DFT results

Formula & Space group & System & Theory & Remark & Relative formation energy of Ge (most stable site = 0) under extreme Ti-rich conditions, at which a native defect forms at no energy cost [eV] & Relative formation energy of Ge (most stable site = 0) under extreme Si-rich conditions, at which a native defect forms at no energy cost [eV] & Relative formation energy of Ge (most stable site = 0) at chemical potentials midway between the two limits [eV] \\
\hline
titanium disilicide & Fddd, #70 & substitutional germanium impurity at the silicon site, a < b < c & GGA-PBEsol & not checked against measurements & 0.00 & 0.03 & 0.00 \\